Simulation summary

At the DFT-HSE06 level, Ba2CaCuMo2F14 [C2/c] shows a maximum absolute local magnetic moment on Mo (atomic-sphere integration) of 1.69 μ_B and a maximum absolute local magnetic moment on Cu (atomic-sphere integration) of 0.80 μ_B.
At the DFT-HSE06 level, Nb2Pt3S8 [Pbam] shows a computed direct gap E_g^dir of 1.15 eV, a computed E_gap with SO coupling of 0.89 eV and a computed direct band gap with SOC of 1.11 eV.
According to DFT-r2SCAN, Sc3Fe [Pnma] has a shortest Sc–Fe bond length of 2.58 angstrom.
According to DFT-r2SCAN, Ti4Ga2CO [P-3m1] has a single-crystal elastic constant C11 of 291 GPa, a single-crystal elastic constant C12 of 77.3 GPa, a single-crystal elastic constant C13 of 104 GPa, a single-crystal elastic constant C33 of 280 GPa, a single-crystal elastic constant C44 of 116 GPa and a single-crystal elastic constant C14 of 12.1 GPa.
At the r2SCAN+rVV10 level, the 57Fe Mössbauer spectrum of KHgFe2I8 [P-1] shows an isomeric shift of Fe referred to alpha iron of 0.49 mm/s, a Mössbauer quadrupole splitting of iron of 1.03 mm/s, a V_zz(Fe) of 6.09 ×10²¹ V/m², an asymmetry parameter η of the Fe EFG tensor of 0.31 and a spin moment projected onto the Fe atomic sphere of 3.61 μ_B.
According to r2SCAN+rVV10, Cs2RbH3 [P-3m1] has an electron effective mass m* of 0.49 m_0.
According to DFT-r2SCAN, HfNiCuAl [P6_3mc] has a DOS at E_F with SOC of 0.59 per eV per atom and a spin-orbit-corrected cohesive energy E_coh of 5.03 eV per atom.
When BaAg2SiSe4 (tetragonal, I-42m) is measured, the band gap is 1.83 eV. At the r2SCAN+SOC level, BaAg2SiSe4 [I222] shows a r²SCAN energy gap with spin-orbit interaction of 0.76 eV.
According to DFT-r2SCAN, Ti4FeSb2 [I4/mcm] has a distance between nearest iron atoms of 2.41 angstrom, a shortest Ti–Fe bond length of 2.56 angstrom and a shortest Ti–Sb bond length of 2.85 angstrom.
According to DFT-r2SCAN, Sc3Mg2Cu [P4/mmm] has an optical reflectivity R at 450 nm of 49 %, an optical reflectivity R at 550 nm of 55 %, an optical reflectivity R at 633 nm of 58 % and an optical reflectivity R at 650 nm of 58 %.
According to DFT-r2SCAN, NaMnHfS3 [P2_1/m] has a mean atomic volume of 20.8 Å³ per atom.
At the DFT-r2SCAN level, LaCu4P3 [P4/mmm] shows a free-carrier plasma frequency of 4.21 eV, an rms Fermi velocity ⟨v_F²⟩^(1/2) of 5.59 ×10⁵ m/s, a λ × ρ_0 of 16.1 ×10⁻¹⁶ Ω m², a lowest free-carrier plasma energy of 4.11 eV, a Drude plasma energy (maximum over directions) of 4.41 eV and a resistivity scaling figure of merit ρλ for the best axis of 15.3 ×10⁻¹⁶ Ω m².